First-principles data

According to r2SCAN, against HSE06's band edges, a C interstitial (C_i) in zinc-blende CdS in F-43m has a position of the defect's donor level below E_CBM of 0.39 eV and a distance of the deepest charge transition level from the closer band edge of 0.75 eV. At the PBEsol level, Co3USi2 in C2/m shows an E_form of -0.57 eV atom⁻¹.